Q: What does DFT-r2SCAN give for Zn₄AgInY₆ (I4/mmm)?
A: The lattice constant a is 5.097 Å, the lattice constant c is 21.76 Å, the density is 5.979 g/cm³ and the mean distance to the nearest neighbour is 3.104 Å.